- orthorhombic K1 Mg1 Rb1 Se2 Si1 Te2 in Cmm2: HSE06 theoretical Eg 2.62 eV